First-principles data

* INT2 structure on the aqueous-phase pathway for Sn–O scission of Sn(OH)-OSnOH (a molecular model of SnO) by the HF$_{2}$⁻ anion, 3 further explicit waters, etchant at 1 mol/L, a path on which the metal first binds the new group; at this point: with the bond whole and a new group other than water on the metal: ωB97M-V/SMD//B3LYP-D4 Wiberg bond index (WBI) for the Sn-O bond to the departing group 0.48, q$_{IAO}$(central Sn) 1.13 e, partial charge on the leaving oxygen from intrinsic atomic orbital analysis -0.87 e
* INT2 structure on the aqueous-phase pathway for Sn–O scission of Sn(OH)$_{3}$-OSn(OH)$_{3}$ (a molecular model of SnO$_{2}$) by the HF$_{2}$⁻ anion, 2 further explicit waters, etchant at 1 mol/L, a path on which the metal first binds the new group; at this point: with the bond whole and a new group other than water on the metal: ωB97M-V/SMD//B3LYP-D4 Wiberg bond index (WBI) for the Sn-O bond to the departing group 0.37, q$_{IAO}$(central Sn) 2.02 e, partial charge on the leaving oxygen from intrinsic atomic orbital analysis -0.86 e
* first transition state in the aqueous cleavage of the Sn-O bond of Sn(CH3)(OH)2-OSn(OH)2CH3 (a cluster model of a tin-oxo resist) by HF with H3O⁺, 3 further explicit waters, etchant at 1 mol/L, its parts already together, a path on which the metal first binds the new group; at this point: Sn-F forms and H transfer: ωB97M-V/SMD//B3LYP-D4 (remark: the vibrations don't confirm a saddle) Wiberg bond index (WBI) for the Sn-O bond to the departing group 0.53, q$_{IAO}$(central Sn) 1.86 e, partial charge on the leaving oxygen from intrinsic atomic orbital analysis -0.84 e, Wiberg index of the developing Sn···F bond 0.06
* second intermediate in the aqueous cleavage of the Sn-O bond of SnF3-OSi(OH)3 (a cluster model of a silicate of Sn) by HCl, 3 further explicit waters, etchant at 1 mol/L, its parts already together, a path on which the metal first binds the new group; at this point: with the bond whole and a new group other than water on the metal: ωB97M-V/SMD//B3LYP-D4 Wiberg bond index (WBI) for the Sn-O bond to the departing group 0.35, q$_{IAO}$(central Sn) 1.96 e, partial charge on the leaving oxygen from intrinsic atomic orbital analysis -0.89 e, Wiberg bond order of the new Sn–Cl bond 0.74